Within r2SCAN, cubic Ti₂C is found to have a vibrational free energy at 50 K of 71 meV atom⁻¹, a vibrational free energy at 100 K of 70 meV atom⁻¹, a vibrational free energy at 200 K of 63 meV atom⁻¹, a vibrational free energy at 298 K of 49 meV atom⁻¹, a vibrational free energy at 600 K of -28 meV atom⁻¹ and a vibrational free energy at 1000 K of -186 meV atom⁻¹.